Crystal	System	Theory	Remark	net magnetic moment (spin only) in charge state +1 [Bohr magnetons]	Shortest interatomic distance from the H atom to a bonded neighbour, O, charge state +1 [Å]	Atomic charge of H in the intrinsic atomic orbital basis, charge state +1 [e]
hydrogen interstitial (H_i) in the vicinity of the monolayer MoS2/a-SiO2 interface	depth 0.4 Å in 1L-MoS2 (from interface 2), 1 O neighbours at q = +1, 1 S neighbours at q = -1	HSE06+D3(BJ)	one site in one model	0.00	1.004	0.39